DFT results

The removal of one surface atom as TiF4(g) on tetragonal SrTiO3(001), SrO-ended, hydroxylated and restructured, bearing OH bridged between two Sr as well as lattice OH, with 6.6 OH nm⁻² replaced by F (1.21 nm^2 surface supercell) was studied in rev-vdW-DF2//r2SCAN+rVV10 (remark: not checked against measurements; an upper bound), where its energy cost of removal at the easiest site found, with any ligands abstracted from the surface equals 7.95 eV.
Within r2SCAN+rVV10, the removal of one surface atom as AlI3(g) on bare Al(100) following iodine adsorption, 12.6 × 10¹⁴ cm⁻² I added (1.27 nm^2 surface supercell) (remark: not checked against measurements; a lower structure may exist; a rebuilt layer, which a real surface needn't reach; an upper bound) is found to have an energy cost of removal at the easiest site found, with any ligands abstracted from the surface of 0.61 eV.